Simulation summary

[rev-vdW-DF2] solid C6H18SSi2 (SMILES C[Si](C)(C)S[Si](C)(C)C), molecular crystal, space group C2/c, 2 formula units per primitive cell (remark: this method missed its lab check on differences between like compounds; probably too high, as the crystal has no thermal expansion or disorder): molar sublimation entropy Δ_subS_m(298 K, 1 bar) = 201 J/(mol K)
[rev-vdW-DF2] process 1/2 Al₂Br₆ (solid) → AlBr₃ (gas), molecular crystal, space group P21/c, Z = 2 in the primitive cell (remark: this method missed its lab check on differences between like compounds; probably too high, as the crystal has no thermal expansion or disorder; a very soft mode may overstate the entropy and pressure): molar sublimation entropy Δ_subS_m(298 K, 1 bar) = 173 J/(mol K)
[rev-vdW-DF2] Mn(CO)₅H(s), molecular crystal, space group C2/c, Z = 4 in the primitive cell (remark: this method missed its lab check on differences between like compounds; probably too high, as the crystal has no thermal expansion or disorder): molar sublimation entropy Δ_subS_m(298 K, 1 bar) = 188 J/(mol K)
[rev-vdW-DF2] sublimation Al2(C7H10F6NO2)2(Me)4(s) → Al2(C7H10F6NO2)2(Me)4(g) (C7H10F6NO2 has SMILES COCCNCC([O-])(C(F)(F)F)C(F)(F)F), molecular crystal, space group P21/c, Z = 2 in the primitive cell, hypothetical structure based on the In analogue (remark: this method missed its lab check on differences between like compounds; probably too high, as the crystal has no thermal expansion or disorder): molar sublimation entropy Δ_subS_m(298 K, 1 bar) = 245 J/(mol K)
[rev-vdW-DF2] the sublimation In2(OtBu)6(s) → In2(OtBu)6(g), molecular crystal, space group P-1, 1 formula unit per primitive cell, an ordered model of a disordered crystal (remark: this method missed its lab check on differences between like compounds; probably too high, as the crystal has no thermal expansion or disorder; a very soft mode may overstate the entropy and pressure): molar sublimation entropy Δ_subS_m(298 K, 1 bar) = 274 J/(mol K)
[rev-vdW-DF2] solid Al(C2H6Se)Cl3 (C2H6Se has SMILES C[Se]C), molecular crystal, space group Pbcm, 4 formula units per primitive cell (remark: this method missed its lab check on differences between like compounds; probably too high, as the crystal has no thermal expansion or disorder): molar sublimation entropy Δ_subS_m(298 K, 1 bar) = 206 J/(mol K)
[rev-vdW-DF2] solid B3N3H12 (SMILES [BH2-]1[NH2+][BH2-][NH2+][BH2-][NH2+]1), molecular crystal, space group Pbcm, 4 formula units per primitive cell (remark: this method missed its lab check on differences between like compounds; probably too high, as the crystal has no thermal expansion or disorder): molar sublimation entropy Δ_subS_m(298 K, 1 bar) = 188 J/(mol K)
[rev-vdW-DF2] sublimation of 2 ZnCl₂(s) to Zn₂Cl₄(g), framework structure, space group I-42d, 2 formula units per primitive cell (remark: this method missed its lab check on differences between like compounds; probably too high, as the crystal has no thermal expansion or disorder): molar sublimation entropy Δ_subS_m(298 K, 1 bar) = 217 J/(mol K)
[rev-vdW-DF2] the sublimation W2Cl10(s) → W2Cl10(g), molecular crystal, space group P-1, 1 formula unit per primitive cell, hypothetical packing copied from the Mo analogue (remark: this method missed its lab check on differences between like compounds; probably too high, as the crystal has no thermal expansion or disorder; the crystal's vibrations may need more k-points; the crystal's electronic state is unsure): molar sublimation entropy Δ_subS_m(298 K, 1 bar) = 204 J/(mol K)
[rev-vdW-DF2] solid BF3, molecular crystal, space group P-1, 8 formula units per primitive cell (remark: this method missed its lab check on differences between like compounds; probably too high, as the crystal has no thermal expansion or disorder): molar sublimation entropy Δ_subS_m(298 K, 1 bar) = 137 J/(mol K)
[rev-vdW-DF2] solid Zr(C4H9Se)2(C5H5)2 (C4H9Se has SMILES CC(C)(C)[Se-]), molecular solid, SG P41212, 4 f.u./primitive cell (remark: this method missed its lab check on differences between like compounds; probably too high, as the crystal has no thermal expansion or disorder): molar sublimation entropy Δ_subS_m(298 K, 1 bar) = 240 J/(mol K)
[rev-vdW-DF2] sublimation 1/2 Al2(C5H10N)2H4(s) → AlC5H12N(g) (C5H10N has SMILES C1CC[N-]CC1), molecular crystal, space group P21/c, Z = 2 in the primitive cell (remark: this method missed its lab check on differences between like compounds; probably too high, as the crystal has no thermal expansion or disorder; a very soft mode may overstate the entropy and pressure): molar sublimation entropy Δ_subS_m(298 K, 1 bar) = 206 J/(mol K)
[rev-vdW-DF2] the sublimation Zr2(C6H15NSi)2(NMe2)4(s) → Zr2(C6H15NSi)2(NMe2)4(g) (C6H15NSi has SMILES CC(C)(C)[Si](C)(C)[N-2]), molecular crystal, space group P21/c, 2 formula units per primitive cell (remark: this method missed its lab check on differences between like compounds; probably too high, as the crystal has no thermal expansion or disorder; a very soft mode may overstate the entropy and pressure): molar sublimation entropy Δ_subS_m(298 K, 1 bar) = 294 J/(mol K)
[rev-vdW-DF2] sublimation Y2(C4H14NSi2)6(s) → Y2(C4H14NSi2)6(g) (C4H14NSi2 has SMILES C[SiH](C)[N-][SiH](C)C), molecular crystal, space group P-1, Z = 2 in the primitive cell (remark: this method missed its lab check on differences between like compounds; probably too high, as the crystal has no thermal expansion or disorder): molar sublimation entropy Δ_subS_m(298 K, 1 bar) = 289 J/(mol K)
[rev-vdW-DF2] solid Ti(C4H9Se)2(C5H5)2 (C4H9Se has SMILES CC(C)(C)[Se-]), molecular crystal, C2/c, Z = 2 (primitive cell), ordered model of the disordered structure (remark: this method missed its lab check on differences between like compounds; probably too high, as the crystal has no thermal expansion or disorder): molar sublimation entropy Δ_subS_m(298 K, 1 bar) = 198 J/(mol K)
[rev-vdW-DF2] transfer of Ga₂I₆ from the crystal to the gas phase, molecular crystal, space group P21/c, Z = 2 in the primitive cell (remark: this method missed its lab check on differences between like compounds; probably too high, as the crystal has no thermal expansion or disorder): molar sublimation entropy Δ_subS_m(298 K, 1 bar) = 213 J/(mol K)